With LDA, we obtain for the Ti2CAs(11-20) surface in No. 166 (thickness t = 9.5 Å) (remark: doubtful: it includes the strain energy of another functional's geometry) a surface energy of 2.3 J/m².

Calculations on the FeN2(010) surface in No. 58 (thickness t = 6.8 Å) with TM (remark: doubtful: it includes the strain energy of another functional's geometry) yield a surface energy of 2.2 J/m².

Calculations on the (001) surface of Rb2HgGeSe4 in I-42m (10.4 Å film) with LDA (remark: doubtful: it includes the strain energy of another functional's geometry) yield a surface energy of 0.7 J/m².

With PBEsol, we obtain for the KBr2(010) surface in No. 12 (thickness t = 4.9 Å) a surface energy of 0.1 J/m².

Calculations on the Ba7Sr4Ca(10-10) surface in No. 164 (thickness t = 11.7 Å) with BEEF-vdW (remark: doubtful: it includes the strain energy of another functional's geometry) yield a surface energy of 0.4 J/m².

Calculations on the Zr5S2(001) surface in No. 15 (thickness t = 6.4 Å) with r²SCAN+SOC (remark: doubtful: it includes the strain energy of another functional's geometry) yield a surface energy of 1.6 J/m².

With PBEsol, we obtain for the Ti3CN2(100) surface in No. 129 (thickness t = 9.0 Å) a surface energy of 3.3 J/m².

Calculations on the Heusler MnRh2Al(110) surface (thickness t = 4.2 Å) with HSE06 (remark: doubtful: it includes the strain energy of another functional's geometry) yield a surface energy of 2.0 J/m².

Calculations on the NbPd2(110) surface in No. 139 (thickness t = 9.4 Å) with r2SCAN yield a surface energy of 1.9 J/m².

Calculations on the Y3IrPd2Al3(10-10) surface in No. 189 (thickness t = 6.0 Å) with r2SCAN yield a surface energy of 1.3 J/m².

Calculations on the (100) surface of LaHf2Ir2 in I4/mmm (8.9 Å film) with HSE06 (remark: doubtful: it includes the strain energy of another functional's geometry) yield a surface energy of 1.7 J/m².

With HISS, we obtain for the V2MoAu(110) surface in No. 123 (thickness t = 11.0 Å) (remark: doubtful: it includes the strain energy of another functional's geometry) a surface energy of 2.2 J/m².

Calculations on the (001) surface of MnCoPt2Ni2 in P2/m (6.3 Å film) with PET-OMat-S (machine-learned potential) yield a surface energy of 1.4 J/m².

Calculations on the LaRh4In6(100) surface in No. 121 (thickness t = 10.3 Å) with HSE06 (remark: doubtful: it includes the strain energy of another functional's geometry) yield a surface energy of 1.4 J/m².

Calculations on the YbNi4As2(001) surface in No. 136 (thickness t = 9.2 Å) with HSE06 (remark: doubtful: it includes the strain energy of another functional's geometry) yield a surface energy of 1.6 J/m².

Calculations on the CaBi2O4(010) surface in No. 43 (thickness t = 14.9 Å) with HISS+SOC (remark: doubtful: it includes the strain energy of another functional's geometry) yield a surface energy of 0.3 J/m².

With HSE06, we obtain for the Pt2PdIn4(10-11) surface in No. 166 (thickness t = 10.8 Å) (remark: doubtful: it includes the strain energy of another functional's geometry) a surface energy of 0.7 J/m².

Calculations on the Mo5Ir4Ni(110) surface in No. 123 (thickness t = 7.7 Å) with PBEsol yield a surface energy of 3.4 J/m².

With HSE06, we obtain for the MgHg2ZnTe4(11-20) surface in No. 160 (thickness t = 11.3 Å) a surface energy of 0.2 J/m².

Calculations on the Pt4NiAg(110) surface in No. 123 (thickness t = 7.8 Å) with HSE03 (remark: doubtful: it includes the strain energy of another functional's geometry) yield a surface energy of 1.7 J/m².

With HSE06, we obtain for the (010) surface of Sc4BBrCl4 in C2/m (7.1 Å film) (remark: doubtful: it includes the strain energy of another functional's geometry) a surface energy of 0.9 J/m².

Calculations on the KLuO2(11-20) surface in No. 194 (thickness t = 6.7 Å) with optPBE-vdW (remark: doubtful: it includes the strain energy of another functional's geometry) yield a surface energy of 1.2 J/m².

With PET-OMat-S (machine-learned potential), we obtain for the (110) surface of NiAu4Zn3 in P4/mmm (11.1 Å film) a surface energy of 0.8 J/m².

Calculations on the In2Ga2AlN5(100) surface in No. 5 (thickness t = 3.7 Å) with PET-OMat-S (machine-learned potential) yield a surface energy of 2.0 J/m².